## Ni12Ga4B in Im-3m, (111) slab
r²SCAN results
remark: on the B side of (111), O next to B, H to B and Ni
r²SCAN barrier height ΔE‡ for dissociating adsorbed H2O: 0.32 eV
r²SCAN transition state energy for dissociative chemisorption of H2O: -0.2 eV

## Zr17N18 in R-3m, (0001) slab
r²SCAN results
remark: on (0001), O nearest to Zr, H to N
r²SCAN barrier height ΔE‡ for dissociating adsorbed H2O: 0.14 eV
r²SCAN transition state energy for dissociative chemisorption of H2O: -0.23 eV

## rock-salt MnN in Fm-3m, (100) surface
r²SCAN results
remark: on (100), O next to Mn, H to Mn and N
r²SCAN barrier height ΔE‡ for dissociating adsorbed H2O: 0.53 eV
energy barrier for dissociating gaseous H2O on the surface (r²SCAN): 0.16 eV
r²SCAN transition state energy for dissociative chemisorption of H2O: 0.16 eV

## Ta5Au4C3 in P3m1, (0001) slab
r²SCAN results
remark: on the second side of (0001), next to Au
r²SCAN barrier height ΔE‡ for dissociating adsorbed H2O: 1.54 eV
energy barrier for dissociating gaseous H2O on the surface (r²SCAN): 1.26 eV
r2SCAN final-state (FS) energy of H2O split into neighbouring adsorbates: 0.72 eV
r²SCAN transition state energy for dissociative chemisorption of H2O: 1.26 eV

## Ni2In3 in P-3m1, (11-20) surface
r²SCAN results
remark: on (11−20), O next to In, H to Ni
r²SCAN barrier height ΔE‡ for dissociating adsorbed H2O: 0.84 eV
energy barrier for dissociating gaseous H2O on the surface (r²SCAN): 0.54 eV
r2SCAN final-state (FS) energy of H2O split into neighbouring adsorbates: -0.37 eV
r²SCAN transition state energy for dissociative chemisorption of H2O: 0.54 eV

## Pd13Tl3 in Amm2, (111) slab
r²SCAN results
remark: on the Pd7Tl side of (111), next to Pd
r²SCAN barrier height ΔE‡ for dissociating adsorbed H2O: 1.06 eV
energy barrier for dissociating gaseous H2O on the surface (r²SCAN): 0.64 eV
r2SCAN final-state (FS) energy of H2O split into neighbouring adsorbates: 0.10 eV
r²SCAN transition state energy for dissociative chemisorption of H2O: 0.64 eV